{"compound": "TlCuMnTe2", "space_group": "I-4m2", "method": "r2SCAN+rVV10", "average Tl Bader charge [e]": 0.53, "average Cu Bader charge [e]": 0.15, "average Mn Bader charge [e]": 0.89, "average Te Bader charge [e]": -0.78}
{"compound": "InPdRhTi", "space_group": "I-4m2, #119", "method": "r²SCAN", "average Ti Bader charge [e]": 1.46, "average Rh Bader charge [e]": -0.99, "average Pd Bader charge [e]": -0.84, "average In Bader charge [e]": 0.37}